formula, symmetry, method, result
Li3Ni2F7, Cmc21, HSE06, theoretical least direct gap 6.36 eV
HgCdTe2, Pmn21, GW (G0W0@r2SCAN), theoretical least direct gap 0.67 eV; quasiparticle weight at valence top 0.72; quasiparticle weight at conduction bottom 0.74; theoretical band gap with spin-orbit coupling 0.44 eV; theoretical least direct gap with spin-orbit coupling 0.44 eV